Computed values

Task: estimate the PBEsol result for ordered In0.5Al0.5N (No. 166) (+2.4% (0001) biaxial strain) (remark: without LO-TO splitting).
Answer: highest zone-center phonon frequency 577 cm-1